Simulation summary

formula; symmetry; case; method; remark; result
tetragonal Al5P4Sb; I-4, No. 82; -; GGA-PBEsol; -; "aggregate shear-wave velocity V_S 3.798 km s⁻¹; θ_D from elastic constants 449.9 K"
orthorhombic Ga3Ni3Zr2Hf; Amm2, No. 38; -; PET-OMat-S (machine-learned potential); -; "G_H 60.07 GPa; modulus of elasticity (Hill average) 157.4 GPa; maximum zone-centre vibrational frequency of the computational cell 241.5 cm⁻¹; mixing enthalpy with respect to P-62m HfNiGa and P-62m ZrNiGa -0.138 meV atom⁻¹; Voigt-Reuss-Hill Poisson ratio ν_VRH 0.310; polycrystalline longitudinal sound velocity 4.986 km s⁻¹"
monoclinic K2RuF2Cl4; C2/m; substitutional rubidium impurity at the potassium site, substitution level 1/8; HSE12; doubtful; calculated maximum bandgap in the neighbourhood of the Fermi energy 2.861 eV
orthorhombic AlNi4Y; Cmmm, No. 65; -; r2SCAN+rVV10; -; DOS within ~0.4 eV of E_F 0.615 states/eV per atom
rhombohedral AgPtRu2; R3m, No. 160; (11-20) face, 5.4 Å thick layer; r²SCAN; -; DOS within ~0.2 eV of E_F 1.125 states/eV per atom
hexagonal Mo3WSe8; P-6m2, No. 187; Sb at the W position (Sb_W), substitution level 1/4; r2SCAN+D3(BJ); -; energy of substitution 4.86 eV
BaSbGaS4; P21/m; neutral S vacancy (site 2 of 3), 28-atom cell; DD-RSH-CAM; -; "calculated maximum bandgap in the neighbourhood of the Fermi energy 2.779 eV; calculated electronic gap between occupied and empty levels 2.779 eV"
rhombohedral Al3Ga3In2As8; R3m, No. 160; -; MACE-MPA-0 (machine-learned potential); -; "elastic constant C44 23.56 GPa; Voigt-Reuss-Hill Poisson ratio ν_VRH 0.310; empirically estimated Vickers hardness 4.208 GPa"
hexagonal SnCuCa; P-62m, No. 189; (10-10) face, 19.1 Å thick layer; HSE06; doubtful: it includes the strain energy of another functional's geometry; E_surf 0.89 J m⁻²
trigonal InSiTe3; P-31m, No. 162; 2D sheet, 2-layer stack; HSE06+D3; -; electron band mass 0.29 m0
orthorhombic TaHf3SiC; Aem2, No. 39; -; r²SCAN; -; θ_D from elastic constants 401.7 K
Na3LiMn2Br4Cl4; Pm; -; GGA-PBEsol; -; B_0 18 GPa
orthorhombic AlAu; Pnma, No. 62; -; LDA+SOC; -; DOS within ~0.2 eV of E_F 0.220 states/eV per atom
cuprite (Cu2O); -; Be at the Cu position (Be_Cu), doped with 3.12% beryllium; r²SCAN; -; "unit-cell parameter a 4.231 angstrom; average bond length at the dopant site (2 nearest neighbors) 1.520 angstrom; lattice volume change on a per-atom basis -1.052 %"
rhombohedral Ag3Sc2Mg2; R-3m, No. 166; -; rMS-RPBEl; -; DOS within ~0.2 eV of E_F 0.509 states/eV per atom
Zr2VTe4; C2/m; -; PET-OMat-S (machine-learned potential); -; B_0 56 GPa